Simulation summary

The ligand transfer F* + Htfac → tfac* + HF (tfac = trifluoroacetylacetonate), which hands tfac to a top Si atom (originally bonded to 3 O and 1 F) on α-cristobalite SiO2(101) with an F coverage of 4.9 nm⁻² (1.63 nm^2 surface supercell) was studied in transition-state theory on RPBE//r2SCAN+rVV10 (remark: r2SCAN+rVV10 missed its lab check on barriers), where its log10 of the rate of passing over the activation barrier in s⁻¹ per available site, gas reactant at 1 Torr, 150 °C equals -22.9, its log10 of the rate of passing over the activation barrier in s⁻¹ per available site, gas reactant at 1 Torr, 250 °C equals -18.7 and its log10 of the rate of passing over the activation barrier in s⁻¹ per available site, gas reactant at 1 Torr, 350 °C equals -15.7.
Within transition-state theory on RPBE//r2SCAN+rVV10, the reaction Si2H6(g) → SiH3* + SiH3* (dissociative adsorption; the two halves go to the two atoms of one dimer) at whichever two nearby dimer atoms give the lowest path (bare Ge and bare Ge) on clean Ge(001)-(2×1) surface, εxx = εyy = −3.0% (periodic surface cell, 2.41 nm²) (remark: r2SCAN+rVV10 missed its lab check on barriers; a lower path may exist) is found to have a log10 of the gas-surface reaction rate in s⁻¹ per free site at a reactant gas pressure of 1 Torr and 300 °C of -9.1, a log10 of the gas-surface reaction rate in s⁻¹ per free site at a reactant gas pressure of 1 Torr and 400 °C of -7.4 and a log10 of the gas-surface reaction rate in s⁻¹ per free site at a reactant gas pressure of 1 Torr and 500 °C of -6.2.
Within transition-state theory on HSE06-D3(BJ)//r2SCAN+rVV10, the etch step (*Si)(*SiH)2Si• + CF3I(g) → (*Si)(*SiH)2SiI + CF3(g) (the dangling bond taking I from CF3I) on H/Si(110) at a coverage of one H on every top-layer Si atom (supercell cross-section 1.25 nm²) (remark: this method missed its lab check on barriers; a barrierless path may exist; semilocal DFT tends to lower or remove radicals' barriers; the saddle may be that of another motion) is found to have a log₁₀[r(1 Torr, 250 °C)/s⁻¹] for reaction from the gas phase (r per free site) of 3.6 and a log₁₀[r(1 Torr, 600 °C)/s⁻¹] for reaction from the gas phase (r per free site) of 2.8.
Within transition-state theory on r2SCAN+rVV10, the ligand transfer F* + SiCl3(CH3) → Cl* + SiFCl2(CH3), which hands Cl to a top Si atom (originally bonded to 3 N and 1 F) on β-Si3N4(0001) with 6.0 F and 6.0 NH per nm² (1.50 nm² cell) (remark: this method missed its lab check on barriers) is found to have a log10 of the rate of passing over the activation barrier in s⁻¹ per available site, gas reactant at 1 Torr, 150 °C of -23.4, a log10 of the rate of passing over the activation barrier in s⁻¹ per available site, gas reactant at 1 Torr, 250 °C of -18.9, a log10 of the rate of passing over the activation barrier in s⁻¹ per available site, gas reactant at 1 Torr, 350 °C of -15.8, a lg(k/s⁻¹) at 150 °C, reactant already adsorbed of -16.3, a lg(k/s⁻¹) at 250 °C, reactant already adsorbed of -11.0 and a lg(k/s⁻¹) at 350 °C, reactant already adsorbed of -7.4.